| Formula | Space group | System | Method | Remark | Result | experimental value |
|---|---|---|---|---|---|---|
| Pd4Au2Cu5 | C2/m | - | EAM (force field) | - | lowest optical phonon at the zone centre (negative if imaginary) 72.63 cm⁻¹ | - |
| TiNbZn4 | F-43m | Cu replacing Zn (Cu_Zn), site fraction 1/16 | HSE | - | spin polarisation near the Fermi level -5.64 %; net spin moment of the cell 7.625 μB; largest spin moment on one atom 1.175 μB | - |
| InSbTe2 | R-3m | - | SevenNet-l3i5 (machine-learned potential) | - | shear modulus (Hill average) 13.86 GPa; Young's modulus (Hill average) 35.69 GPa; elastic constant C11 51.19 GPa; elastic constant C12 18.71 GPa; elastic constant C13 21.38 GPa; elastic constant C33 31.94 GPa | - |
| PdNiSn4 (010) surface | P21/c | 10.4 Å thick film | LDA | doubtful: it includes the strain energy of another functional's geometry | surface energy 0.83 J/m² | - |
| BaPdO3 (11-20) surface | P63mc | 5.7 Å thick film | HSE | - | mean distance to the nearest neighbour 2.110 Å; distance between the film's outermost nuclei 4.901 Å; shortest distance between two atoms 1.956 Å | - |
| BaIrPdO6 | P312 | (11-20) surface, 5.2 Å film | HSE | - | largest spin moment on one atom 0.541 μB | - |
| WCoPt2 (100) surface | I4/mmm | 7.5 Å thick film | r²SCAN | - | density of states within about 0.2 eV of the Fermi level 0.579 states/eV per atom; spin polarisation near the Fermi level -14.40 %; largest spin moment on one atom 1.998 μB | - |
| PbSnTe2 (11-20) surface | R3m | 6.6 Å thick film | GGA-PBEsol | - | surface energy 0.33 J/m² | - |
| InGaSSe | R3m | neutral In vacancy (V_In) (next to 1 Ga and 3 S), 32 atoms per supercell | r2SCAN+D3(BJ) | - | mean outward shift of the defect site's first shell of neighbours -0.040 Å; largest shift of a host atom 0.649 Å | - |
| LiNbO3-type ZnSnO3 | R3c | Ru substituting for Zn, 1 in 8 | HSE | doubtful: it includes the strain energy of another functional's geometry | substitution energy 2.59 eV | - |
| SrIrSi | P213 | Ge replacing Si (Ge_Si), site fraction 1/8 | r²SCAN | - | lattice constant a 6.495 Å; mean distance from the doped site to its 3 nearest neighbours 2.415 Å; change in volume per atom 0.686 % | - |
| ZrTiS4 | P2/m | sheet, 1 layer | LDA | - | ionization energy 6.24 eV | - |
| tungsten telluride | P-6m2 | - | r²SCAN | - | calculated smallest direct gap 1.096 eV | - |
| tin(IV) sulfide | I41/amd | Pb replacing Sn (Pb_Sn), site fraction 1/8 | vdW-DF3-opt2 | - | calculated widest gap near the Fermi level 0.294 eV; calculated gap between filled and empty levels 0.294 eV | undoped SnS2 (CdI2 type, P-3m1): band gap = 2.22 eV (single crystal, 300 K, indirect, allowed transitions, optical absorption) |
| Ti6Al7 | R-3m | Ge replacing Al (Ge_Al) (6-fold site), site fraction 1/28 | GGA-PBEsol | - | substitution energy 0.07 eV | - |
| MgZnSi2O6 | C2/c | (001) surface, 7.4 Å film | GGA-PBEsol | - | surface energy 1.40 J/m² | - |
| AuSn2Sb (11-20) surface | R-3m | 8.4 Å thick film | TM | - | density of states within about 0.2 eV of the Fermi level 0.452 states/eV per atom | - |
| TaWMo2 (110) surface | P4/mmm | 4.5 Å thick film | HSE | - | density of states within about 0.2 eV of the Fermi level 0.857 states/eV per atom | - |
| Sc2AgGa | P4/mmm | - | PET-OMAD-S (machine-learned potential) | - | bulk modulus 82 GPa | - |
| 3R beta-CuCNS | R3m | Ga replacing C (Ga_C), site fraction 1/8 | r2SCAN+rVV10 | doubtful: it includes the strain energy of another functional's geometry | substitution energy 1.67 eV | - |
| niobium trisulfide-I | - | nanosheet, 1-layer | HSE06+D3 | - | calculated smallest direct gap 1.633 eV | bulk NbS3 (type II, P21/m): band gap = 0.38 eV (Peierls (CDW) gap 2Δ, below the Peierls transition, resistivity) |
| Ga6PAs4Sb | Pmm2 | Si substituting for As (site 3 of 4), 1 in 8 | MS0 | - | substitution energy 1.63 eV | - |
| CdCrF6 | R-3 | Ag replacing Cd (Ag_Cd), site fraction 1/4 | r²SCAN | - | net spin moment of the cell 7 μB; largest spin moment on one atom 1.722 μB | - |
| Y6AsSe5 | C2/m | (010) surface, 6.0 Å film | GAM | doubtful | density of states within about 0.2 eV of the Fermi level 0.564 states/eV per atom | - |